## reaction Ti(HN(CH3)2)(N(CH3)2)(NH)* → Ti(N(CH3)2)(NH)* + HN(CH3)2* on N/Ti-terminated TiN(100)
rev-vdW-DF2 results
Ti–N distance in the transition state, breaking bond: 2.90 angstrom
abs(ν_imag) at the TS, rigid slab: 109 1/cm
transition-state net Bader charge of the adsorbate: -0.23 e
ΔE_ZPE‡ for the forward reaction: 0.00 eV

## reaction Ti(N(CH3)2)4* → Ti(N(CH3)2)3* + N(CH3)2* on Si-terminated C49-TiSi2(021) (axes a < c < b)
rev-vdW-DF2 results
Ti–N distance in the transition state, breaking bond: 3.26 angstrom
abs(ν_imag) at the TS, rigid slab: 104 1/cm
transition-state net Bader charge of the adsorbate: -0.61 e
ΔE_ZPE‡ for the forward reaction: -0.01 eV